Calculated properties

CCSD(T)//ωB97X-D3(BJ) run on electron-impact ion-pair formation from gas-phase Si(CF3)Cl2 giving Si(CF3)Cl⁺ and Cl⁻ (remark: not checked against measurements) finished: thermochemical threshold energy at 0 K = 9.26 eV
PBE0-D3(BJ)//ωB97X-D3(BJ) run on Rh(CO)⁻ + H dissociation channel of electron attachment to an isolated RhH(CO) molecule (remark: not checked against measurements) finished: thermochemical threshold energy at 0 K = 1.53 eV
ωB97M-V//ωB97X-D3(BJ) run on RhH⁻ + Cl dissociation channel of electron attachment to an isolated RhHCl molecule (remark: not checked against measurements) finished: thermochemical threshold energy at 0 K = 2.43 eV
B2GP-PLYP-D3(BJ)//ωB97X-D3(BJ) run on the gas-phase dissociative ionization e⁻ + BMe2Br → BMe2⁺ + Br + 2 e⁻ (remark: not checked against measurements) finished: thermochemical threshold energy at 0 K = 10.50 eV